Computed values

- CNb2Sb MAX phase (P63/mmc), (11-20) surface plane, d_slab = 6.6 Å: r2SCAN+SOC mean density of states in a window of roughly ±0.2 eV centred on EF 0.626 states/eV per atom
- GeO8Si2Ti (Immm), P_O (next to 2 Si and 1 Ti), on 1 of 24 sublattice sites: DFT (PBEsol) total spin moment ms of the cell 1.074 μ_B, maximum spin magnetic moment on a single atom 0.342 μ_B
- In6N5P (P31m), (10-10) surface plane, d_slab = 16.4 Å: DFT (r2SCAN) theoretical band gap 0.46 eV
- N2SiZn (P3m1), Ag_Zn, 11.1% Ag doping: DFT (PBEsol) (remark: doubtful: the moment doesn't fit the electron count, so bands are partly filled on this k-mesh) total spin moment ms of the cell 0.778 μ_B, maximum spin magnetic moment on a single atom 0.087 μ_B
- HfSi, (100) film, about 10 Å thick, with Pt for the outermost Hf: DFT (PBE) vacuum work function 4.82 eV
- Al2CS (R3m), (11-20) surface plane, d_slab = 8.5 Å: DFT (PBEsol) surface energy per unit area 1.16 J/m^2
- hexagonal-diamond Ge (P63/mmc), (11-20) surface plane, 10.0-Å-thick slab passivated with hydrogen: rSCAN IP 4.70 eV
- AlAs, (110) surface plane, d_slab = 6.1 Å: DFT (PBE) theoretical band gap 0.34 eV; vs experiment: bulk AlAs (cubic, F-43m): band gap = 2.16 eV (indirect)
- Bi2NaSn (P4/mmm): DFT-LDA (remark: doubtful: it includes the strain energy of another functional's geometry) mixing energy relative to NaSn3 and NaBi3 in the Pm-3m structure -7.414 meV/atom
- Li2TaNbO6 (R3), Hf substituting for Ta, 1 in 4: DFT-LDA total spin moment ms of the cell 0.999 μ_B, maximum spin magnetic moment on a single atom 0.090 μ_B
- HgLa2PbSi2 (Imm2), (010) surface plane, d_slab = 6.8 Å: DFT (PBEsol) surface energy per unit area 0.84 J/m^2
- AlInN2 (Pmc21), Al_In (q = 0), supercell of 32 atoms: GLLB-SC theoretical largest eigenvalue gap in the neighborhood of the Fermi level 2.538 eV, theoretical HOMO-LUMO energy gap ΔEHL 2.538 eV; vs experiment: Al0.5In0.5N (alloy, wurtzite, P63mc): optical gap = 2.56 eV (film, sputtered on sapphire, degenerate n-type 10^20-10^21 cm-3, Burstein-Moss shifted)